Computed values

α-cristobalite SiO2(101) with 4.9 single silanols per nm², etch step (*CH2)Si(CH3)3 + HF(g) → *CH3 + SiF(CH3)3(g) (HF breaking the last Si-C back bond), 1.63 nm² cell | r2SCAN+rVV10 (remark: so low a frequency is only rough) | lower bound on the imaginary frequency of the transition state: 71 cm⁻¹